Computed values

compound; space group; functional; lightness (L*); CIELAB a* (+ red, − green); color parameter b*; C*ab
tetragonal IrPt2Al3; P4/mmm; r²SCAN; 73; 2; 0.00; 2
body-centered cubic K; -; r²SCAN; 97; 0.00; 2; 2
Pd2AgGa8; C2/m; r²SCAN; 89; -1; 0.00; 1
orthorhombic Ca3RhPd; Fmmm; r²SCAN; 74; 1; 0.00; 1
ScMgRhIr; F-43m; r²SCAN; 79; -1; 13; 13
orthorhombic Y2Ag3Sn; Fmmm; r²SCAN; 75; 0.00; 10; 10
orthorhombic Y3GaS2; Immm; r²SCAN; 69; 1; 6; 6
tetragonal TiW2Ru5B2; P4/mbm; r²SCAN; 80; 0.00; -2; 2
tetragonal WMoB2; I-4m2; r²SCAN; 84; -4; 7; 8
monoclinic Zr4Ir3Pd; Pm; r²SCAN; 76; 1; -2; 2
monoclinic Ca3Ni4Al2; C2/m; r²SCAN; 78; 3; 1; 4
Sc3Hf4TiN8; R-3m; r²SCAN; 87; -5; 72; 72
LiLaPdGe2; I-4m2; r²SCAN; 71; 1; 0.00; 1
orthorhombic La3PtCu3; Imm2; r²SCAN; 75; 6; 2; 7
monoclinic BaNi2Sn2; C2/m; r²SCAN; 73; 2; 13; 13
tetragonal Sr3Mn2O5Cl2; I4/mmm; r²SCAN+U; 39; 9; 0.00; 9
tetragonal La2MgPd2; P4/mbm; r²SCAN; 77; 0.00; 6; 6
V2W3Mo2; C2/m; r²SCAN; 80; 1; 0.00; 2
monoclinic HfTi5C6; C2/m; r²SCAN; 73; 1; 1; 1
monoclinic V3MoRu; C2/m; r²SCAN; 82; 1; 0.00; 1
CaMg5; F-43m; r²SCAN; 95; -1; 2; 2
Sr6Au2Ga; Fmmm; r²SCAN+rVV10; 86; -9; 14; 17
WPd5Cu4; P4/mmm; r²SCAN; 82; 2; 2; 2
orthorhombic La2YbH8; Immm; r²SCAN; 51; 4; -11; 12